Calculated properties

Crystal; Case; Theory; Remark; ΔE vs. bulk rutile (P42/mnm) [meV per cation]; Total energy of the uncleaved crystal relative to that of bulk rutile (space group P42/mnm) [meV per cation]
substrate-free ultrathin film of anatase-type TiO₂ (parent space group I41/amd, (112) orientation, 6 cation layers); uncovered surfaces; LDA on r2SCAN+rVV10 geometries; "not checked against measurements; these methods wrongly put other TiO2 phases below rutile"; 294.4; -35.8